Computed values

Q: What does hybrid DFT (HSE06) give for a near-interface Ge dangling bond with two Si and one Ge back-bonds at SiO$_2$ on strain-relaxed Si$_{0.25}$Ge$_{0.75}$(001) (0.9 Å into the Si0.25Ge0.75 from interface 1, total charge 0, reaction: Ge-H + H2O → Ge-OH + H2) (remark: one path at one site in one model; the products have a lower arrangement; not checked against measurements)?
A: The energy of the final state relative to the neutral passivated site alone and H2O in the gas is 0.91 eV.

Task: estimate the HSE06 on r2SCAN geometries result for an O atom (bonded to 1 In and 2 Ga; 2.70 Å from the defect) at interstitial H (charge -1; as H on metal; nearest metals Ga at 1.8 Å, In at 1.9 Å, In at 3.0 Å, In at 3.6 Å and In at 3.7 Å) in amorphous In-Ga-O with In:Ga = 1:1 (remark: such values missed their lab check; a learned potential made the glass; usually not the lowest form at this charge; includes a lasting rearrangement of the glass).
Answer: quadrupole coupling C_Q of ¹⁷O -6.14 MHz

Task: estimate the hybrid DFT (HSE06) result for Be on Ga's site next to a vacancy of Ga in beta-Ga2O3 [C2/m] (charge -1, spin 1/2, on the Ga site with 4 O at a mean 1.84 Å and the Ga site with 6 O at a mean 2.00 Å, about C1 symmetry, nucleus: O with 1 O at 1.30 Å and 1 Ga at 1.97 Å, 1.3 Å from the atom with the most spin) (remark: this charge is never the stable one; the ground state is unsure).
Answer: isotropic ¹⁷O hyperfine coupling a -44.3 MHz, axial ¹⁷O hyperfine coupling b (A∥ = a + 2b) -78.6 MHz, quadrupole coupling eQVzz/h of ¹⁷O -13.6 MHz, field-gradient asymmetry η 0.70, net spin on the atom (in its Voronoi cell) 0.443 electrons and net s spin on the atom (in its PAW sphere) 0.008 electrons

Q: What does HSE06 on r2SCAN geometries give for a Ga atom (bonded to 4 O at 1.78 to 1.87 Å) in amorphous In-Ga-O with In:Ga = 2:1 (pristine, quenched model 8) (remark: such values missed their lab check; a learned potential made the glass; the sign means little, as η is near 1)?
A: The quadrupole coupling C_Q of ⁷¹Ga is 15.5 MHz.

Q: What does HSE06 on r2SCAN+rVV10 geometries give for P-substituted zinc blende AlN (2.08% of anion sites) (Al$_{48}$PN$_{47}$ supercell, zero stress) (remark: not checked against measurements)?
A: The energy relative to the wurtzite phase is 49.1 meV per formula unit.

Q: What does DFT-PBEsol give for randomly placed Nb atoms on Rh sites in Rh [Fm-3m] (2.9 per 100 lattice sites)?
A: The shortest distance from Nb to the nearest Nb is 2.90 Å, the shortest distance from Nb to the nearest Rh is 2.58 Å and the shortest distance from Rh to the nearest Rh is 2.61 Å.

Q: What does r2SCAN+rVV10 give for the band of the antisymmetric Si-C stretch of CH3 bonded to Si (mixed with the rock of CH3 bonded to Si; the higher in wavenumber of 2 such; one mode per cell) at the reacting site after the step SiMe3Cl → SiMe3* + Cl* on clean Si(100)-p(2×2) with buckled dimers (computational cell 1.2 nm² in area) (remark: not checked against measurements; the product may have lower forms)?
A: The infrared intensity (per cell, field normal to the surface) is 0.0 km/mol.

Task: estimate the PBEsol on r2SCAN+rVV10 geometries result for a short-circuited Ag(111)/HfO$_2$(111)/Ag(111) capacitor with the film in the ferroelectric Pca2_1 phase (monodomain ferroelectric 6 cation layers thick, fcc Ag strained to be commensurate with it, sharp interfaces, zero of polarization at cubic fluorite) (remark: the same calculation in r2SCAN+rVV10 missed its lab check; the electrode is strained by up to 7.0%; an electrode reconstructed; includes any change in the interface's bonding).
Answer: change in the electron barrier on polarization switching (pointing away from the electrode minus toward it) 0.58 eV

Task: estimate the DD-PBE0 on HSE06 geometries result for the Ga$_\text{Al}$–Ga$_\text{Al}$ complex in α-alumina (charge -1, spin 1/2, about C1 symmetry, nucleus: Ga with 4 O at 1.98 to 2.27 Å, part of the defect and with the most spin) (remark: this charge is never the stable one; the isotropic part lacks core polarization).
Answer: isotropic ⁶⁹Ga hyperfine coupling a 9332 MHz and axial ⁶⁹Ga hyperfine coupling b (A∥ = a + 2b) 4.20 MHz

Q: What does DFT-PBEsol give for the step running along [01-1] that results from misorientation towards (111) on the (211) surface of tungsten [Im-3m, #229] (7-fold coordinated W atom (neighbors within 3.28 Å) on the stepped (433) surface with 6.4 Å wide terraces and unreconstructed single-layer steps)?
A: The outward displacement from the bulk site (normal to the vicinal surface) is -0.26 Å, the mean change in its bond lengths from the bulk is -4.5 % and the centre of its occupied d states (relative to the Fermi level) is -2.12 eV.

Task: estimate the RPBE//rev-vdW-DF2 result for adsorbed Al(CH$_2$CHCH$_2$)(N(CH$_3$)$_2$)2 on Ni$_2$Al$_3$(10-11) with Al termination (remark: the same calculation in rev-vdW-DF2 missed its lab check).
Answer: adsorption energy (negative if bound) -1.45 eV and formation energy (against Al(s), CH4(g), NH3(g) and H2(g)) 6.50 eV

Q: What does ωB97M-V/C-PCM//B3LYP-D4 give for the aqueous-phase reaction between H$_2$O and Cd(OH)(SeH)(H$_2$O)$_2$ forming Cd(OH)$_2$(H$_2$O)$_2$ and SeH$_2$ (solutes in molecular (undissociated) form, 1 M in pure water, implicit solvation only) (remark: checked against only a few measurements)?
A: The Gibbs energy of reaction at 25 °C is 93.1 kJ/mol.

Task: estimate the r2SCAN+rVV10 result for a single Cu adatom on one-layer WS$_2$ (remark: this method missed its lab check on barriers).
Answer: hopping diffusion barrier in the easiest direction 0.253 eV

Task: estimate the LAK on r2SCAN geometries result for a Zn atom (bonded to 3 O; 3.03 Å from the defect) at an O vacancy holding two H (charge +2; as one H on metal and a hydroxyl; the missing O was bonded to 2 Ga and 1 Zn; nearest metals Ga at 1.8 Å, Ga at 1.9 Å, Zn at 2.6 Å, Zn at 3.2 Å and Ga at 3.4 Å) in amorphous In-Ga-Zn oxide (In:Ga:Zn = 1:3:6) (remark: such values missed their lab check; a learned potential made the glass).
Answer: quadrupole coupling C_Q of ⁶⁷Zn 53.9 MHz

Task: estimate the HSE06-D3//r2SCAN+rVV10 result for aniline adsorbed on AlN(10-10), with one NH2 on each top Al and one H on each top N (undissociated, 1.08 molecules/nm²) (remark: not checked against measurements).
Answer: adsorption energy (negative if bound) -0.71 eV

Q: What does DFT (r2SCAN) give for an unsupported 0.66-nm-thick nanosheet with (112) faces, made of niobium phosphide [I4$_1$md, #109] (6 atomic layers thick, different top and bottom surfaces, ordered adsorption of N (3.4 atoms/nm²) on the Nb-terminated top only, conduction along [1-10] at 300 K) (remark: not checked against measurements; magnetic here, unlike the bulk, perhaps spuriously; functionals differ widely on its moments)?
A: The ballistic conductance per width is 2.10 G₀/nm, the ballistic conductance per cross-sectional area is 0.248 ×10¹⁵ S/m², the ratio to the bulk's ballistic conductance per area is 3.75, the ratio to the bulk's conductivity (at the same constant relaxation time) is 1.37, the share of the ballistic conductance in the better-conducting spin channel is 56 % and the ratio to the clean film's ballistic conductance (along the same crystal direction) is 1.74.

Task: estimate the transition-state theory on r2SCAN+rVV10 result for Al/Ru(0001) (single adatom, 3% biaxial tensile strain) (remark: not checked against measurements).
Answer: rate per path of hopping in the easiest direction (25 °C) 2.2e+08 s⁻¹, rate per path of hopping in the easiest direction (100 °C) 1.6e+09 s⁻¹, rate per path of hopping in the easiest direction (250 °C) 1.5e+10 s⁻¹ and rate per path of hopping in the easiest direction (400 °C) 5.3e+10 s⁻¹

Q: What does r2SCAN ΔSCF on r2SCAN+rVV10 geometries give for a surface Ta atom (bonded to H and 3 N, and to O of the adsorbate; level with the adsorbate-free surface's top heavy atom; one of 2 alike) beside reacted EtOH (split into C2H5O (on Ta) and H (on Ta)) on bare θ-TaN(0001), ending in Ta (coverage = 1.12/nm2) (remark: its lab check passed, but had no case like this; the surface is metastable, as it has a lower form; its calibration, in a metal, may not carry over; other products may be lower)?
A: The core-level Ta 4f7/2 binding energy (from the Fermi level, calibrated to one measured line) is 23.05 eV.

Task: estimate the HSE06-D3(BJ)//r2SCAN+rVV10 with a CCSD(T) cluster correction result for the reaction O-SiHCl2* + NH3 → O-SiCl2(NH2)* + H2 (co-reactant's ligand exchange; following O-H* + SiHCl3 → O-SiHCl2* + HCl; the grafted Si is bonded to one O of the surface) on α-cristobalite SiO$_2$(101) surface with 4.9 single silanol groups/nm² (simulation box cross-sectional area: 1.63 nm2) (remark: r2SCAN+rVV10 missed its lab check on barriers).
Answer: activation barrier (from the adsorbed state) 1.70 eV, transition-state energy (relative to the separated reactants) 1.08 eV and reverse barrier (from the adsorbed products) 1.87 eV

Task: estimate the DFT (r2SCAN) result for an extra Mo atom in amorphous GeSe (mean over cells' lowest sites) (remark: not checked against measurements; a learned potential made the glass; an electronic state is unsure; inside a band).
Answer: transition level above valence band (+6/+5) -0.54 eV

Q: What does LAK on r2SCAN geometries give for an H atom (neighbours In at 1.86 Å (which has 5 O), Zn at 2.14 Å (4 O); nearest O at 2.62 and 2.85 Å) at an O vacancy holding one H (charge +1; as H on metal; the missing O was bonded to 2 In and 2 Zn; nearest metals Zn at 2.2 Å, Zn at 2.3 Å, In at 2.3 Å, In at 2.6 Å and In at 3.0 Å) in amorphous In-Zn-O with In:Zn = 2:1 (remark: such values missed their lab check, which had only other elements; a learned potential made the glass)?
A: The quadrupole coupling C_Q of ²H is 0.042 MHz and the field-gradient asymmetry η is 0.06.

Task: estimate the hybrid DFT (HSE06) result for the Se_N substitutional at a three-Ga-backed N dangling-bond site near the HfO$_2$/GaN(0001) interface (in the GaN, 1.2 Å away from interface 2 with HfO$_2$, nitrogen face (000-1)) (remark: one site in one model; shallow levels aren't counted).
Answer: stable charge across the gap of GaN 0.00 e

Task: estimate the G0W0@ωB97X-D3(BJ)//ωB97X-D3(BJ) result for gaseous AsH(NHMe)2 (name: bis(methylamino)arsine).
Answer: binding energy of occupied level 1 (counted from the highest, with levels of like energy grouped) 8.8 eV, binding energy of occupied level 2 (counted from the highest, with levels of like energy grouped) 9.7 eV, binding energy of occupied level 3 (counted from the highest, with levels of like energy grouped) 9.9 eV, binding energy of occupied level 4 (counted from the highest, with levels of like energy grouped) 12.3 eV, binding energy of occupied level 5 (counted from the highest, with levels of like energy grouped) 12.9 eV and binding energy of occupied level 6 (counted from the highest, with levels of like energy grouped) 14.0 eV

Q: What does HSE06 at r2SCAN's lattice give for the Ti$_\text{Hf}$–H$_\text{i}$ complex in hafnium oxide [Pca2$_1$, #29] (charge 0, C1 symmetry, local vibrational mode: the 3rd highest of 3, a bend or wag of H across its bond to O) (remark: may lie within the host's longitudinal optical band)?
A: The harmonic wavenumber is 809 cm-1.

Task: estimate the transition-state theory on PBEsol result for a lone W adatom at a square-microfaceted A step on Zn(0001) (remark: the same calculation in r2SCAN+rVV10 missed its lab check on barriers; the adatom is metastable, as it's lower once it enters or rearranges the surface; the adatom is partly embedded, or the surface buckles under it; probably depends on the cell's size; the prefactor is assumed, and may be tenfold off).
Answer: rate per path of hopping along the step's foot (25 °C) 1.5e-08 s⁻¹, rate per path of hopping along the step's foot (100 °C) 0.00026 s⁻¹, rate per path of hopping along the step's foot (250 °C) 19 s⁻¹ and rate per path of hopping along the step's foot (400 °C) 10000 s⁻¹

Task: estimate the HSEsol result for the Ca$_\text{Ga}$–Cd$_\text{Ga}$ complex in wurtzite gallium nitride [P6$_3$mc, #186] (most stable geometry for each charge state) (remark: the spin is unsure; not checked against measurements).
Answer: transition level above valence band (+1/0) 0.10 eV, pressure coefficient of the transition level's height above the valence band (+1/0) -2 meV/GPa and pressure coefficient of the transition level's depth below the conduction band (+1/0) 39 meV/GPa

Q: What does HSE06-D3(BJ)//r2SCAN+rVV10 give for the etch step PF3(g) → F (on 1 Ge) + PF2 (on 1 Ge) (PF3 breaking its P-F bond) on bare Ge(111), with adatoms and rest atoms (2×2) (simulation box with 1.66 nm² in-plane area) (remark: its k-points omit Γ, so the gap may be too wide)?
A: The computed gap of the thin slab with its surface states (before the step) is 0.86 eV, the highest occupied level of the slab (before the step, relative to vacuum) is -4.87 eV, the lowest unoccupied level of the slab (before the step, relative to vacuum) is -4.01 eV, the computed gap of the thin slab with its surface states (at the transition state) is 0.74 eV and the computed gap of the thin slab with its surface states (with the products adsorbed) is 0.79 eV.

Q: What does r2SCAN+rVV10 give for the reaction O(surface) + F2(g) → 2 F(surface) + 1/2 O2(g) on fluorinated wurtzite-phase ZnO(10-10) in a rearranged configuration carrying F, with O atoms replaced at an areal density of 4.5 nm⁻², each by 2 F (periodic surface cell, 1.34 nm² in area) (remark: not checked against measurements; a rebuilt layer, which a real surface needn't reach)?
A: The mean reaction energy (from zero up to this coverage) is -4.44 eV.

Task: estimate the r2SCAN-D4//ωB97X-D3(BJ) result for the gas-phase dissociative ionization e⁻ + LaEt3 → LaEt2 + C2H5⁺ + 2 e⁻ (remark: not checked against measurements).
Answer: thermochemical threshold energy at 0 K 10.77 eV

Q: What does RPBE at r2SCAN's lattice give for the P$_\text{S}$ defect in zinc-blende ZnS (charge -1, Td symmetry, local vibrational mode: the 2nd highest of 2, mostly of atoms other than the defect's P, in a phonon gap) (remark: its lab check passed, but had no case like this)?
A: The harmonic wavenumber (64-site cell, one k-point) is 224 cm-1.

Q: What does DFT (r2SCAN) give for an In atom (bonded to 6 O; to 5 O without the defect; 2.54 Å from the defect) at interstitial H (charge -1; as a hydroxyl; nearest metals Zn at 2.1 Å, Zn at 2.3 Å, Zn at 2.4 Å, In at 2.5 Å and In at 2.7 Å) in a-InGaZnO (In:Ga:Zn = 2:1:3) (remark: such values missed their lab check, which had only other elements; a learned potential made the glass; the structure isn't a minimum in HSE06; metals trap two of the electrons, and in HSE06 such forms are almost never as stable as charge +1; includes a lasting rearrangement of the glass)?
A: The quadrupole coupling C_Q of ¹¹⁵In is 230 MHz and the field-gradient asymmetry η is 0.48.

Q: What does rev-vdW-DF2 give for an ordered monolayer of the thiol C12H10S (R-SH → RS* + ½ H2, R = biphenyl-4-yl) on pristine Ir(111) (grafting density 3.93 molecules/nm², 2 per simulation cell) (remark: this kind of calculation missed its lab check; such changes were mostly too negative)?
A: The change in work function on coating is -1.98 eV.